Computed values

Compound  Symmetry  Theory  Remark  Bulk/shear modulus ratio  vl [km s⁻¹]  Transverse sound velocity [km s⁻¹]  Average acoustic velocity [km s⁻¹]  Debye temp. [K]  Lower limit of lattice thermal conductivity [W m-1 K-1]  lab value
SrMgCu  C2/m  DFT (r2SCAN)  metallic, and in good metals electrons carry most of the heat  2.52  3.59  1.83  2.05  203  0.45  -
Mg5Pd4Zn  P4/mmm  DFT (r2SCAN)  metallic, and in good metals electrons carry most of the heat  2.82  4.58  2.25  2.52  298  0.80  -
Sr2PdAuSb2  P-6m2  r2SCAN+rVV10  metallic, and in good metals electrons carry most of the heat  2.07  3.68  2.00  2.23  220  0.47  -
Sr2MgPt2Al  Ibam  DFT (r2SCAN)  metallic, and in good metals electrons carry most of the heat  2.57  3.33  1.68  1.89  195  0.45  -
NbRuAu  Cmcm  DFT (r2SCAN)  metallic, and in good metals electrons carry most of the heat  3.35  4.66  2.15  2.43  285  0.78  -
Rb2HgB9Se9  P-1  DFT (r2SCAN)  -  2.83  2.22  1.09  1.22  125  0.29  -
orthorhombic NH4BF4  -  r2SCAN+rVV10  -  2.45  4.34  2.23  2.50  366  1.2  -
Hf5NbFe4  P4/mmm  DFT (r2SCAN)  metallic, and in good metals electrons carry most of the heat  1.99  4.40  2.41  2.69  315  0.79  -
RhZnGa4  I4/mcm  DFT (r2SCAN)  metallic, and in good metals electrons carry most of the heat  4.42  4.14  1.73  1.95  230  0.66  -
PbUSiO6·H2O  P21/c  DFT (r2SCAN)  -  1.98  4.22  2.32  2.58  331  0.91  -
MgV2Pt9  P4/mmm  DFT (r2SCAN)  metallic, and in good metals electrons carry most of the heat  2.24  4.66  2.47  2.76  334  0.88  -
Pu2F5  C2/c  DFT (r2SCAN)  -  2.40  3.87  2.00  2.24  272  0.73  -
Na3LaY2Se6  C2/m  r2SCAN+rVV10  -  1.54  4.14  2.44  2.71  272  0.57  -
K2Ba3Cu2Sb2S10  C2/m  r2SCAN+rVV10  -  2.20  3.69  1.96  2.19  223  0.49  -
La2Ir4AlSn3  P-4m2  DFT (r2SCAN)  metallic, and in good metals electrons carry most of the heat  4.46  4.00  1.66  1.88  202  0.53  -
Mn (manganese)  Im-3m  DFT (r2SCAN)  metallic, and in good metals electrons carry most of the heat  1.46  4.99  2.98  3.30  399  1.0  Mn (A12, I-43m): transverse speed of sound = 3280 m/s; Mn (I-43m): Debye temperature = 409 K (calorimetric, low-temperature limit); Mn (α, I-43m): longitudinal speed of sound = 5560 m/s (293 K)